Calculated properties

Al₂Ca₃Si₂(100) slab (No. 71), 10.2 Å thick
functional: PBEsol
work function Φ: 3.9 eV

InNb₂Ru₃ (No. 123)
functional: r²SCAN
length of lattice vector a: 3.185 Å
lattice parameter c: 9.475 Å

Mo₃Nb₂W₆(110) slab (No. 12), 8.8 Å thick
functional: r2SCAN+SOC
remark: doubtful: it includes the strain energy of another functional's geometry
surface energy σ: 3.4 J m⁻²

BeS₂Zn (No. 33)
functional: PBEsol
remark: without LO-TO splitting
highest Γ-point phonon frequency: 576 1/cm